r2SCAN gives La4Ga4SeS in C2/m a density of 6.201 g/cm³, a mean distance to the nearest neighbour of 2.825 Å, a lattice constant a of 16.19 Å, a lattice constant b of 4.273 Å, a lattice constant c of 7.404 Å and a β of the conventional cell of 98.73 °.

HISS+SOC predicts that VZrCN in P4/nmm has a density of states within about 0.2 eV of the Fermi level of 0.281 states/eV per atom.

r2SCAN gives Ba2Au2Sn in Immm (ε_biax = +3% in the (100) plane) a density of states within about 0.2 eV of the Fermi level of 0.330 states/eV per atom and a mean in-plane stress, positive in tension of 1.740 GPa.

LDA predicts that Ir5Rh in P4/mmm has a volume of 13.7 Å³/atom.

HSE06 gives MgZnPb2As4 in I-4 a volume of 27.9 Å³/atom.

HSE06 predicts that Ge7S5Se2 in R-3m has a formation energy of -0.13 eV/atom.

HSE06 predicts that Ca3HgZn2Te6 in P3m1 has a computed smallest direct gap of 1.341 eV.

r2SCAN+D3(BJ)-ATM gives YAgSSe in Cmm2 a formation energy of -1.54 eV/atom.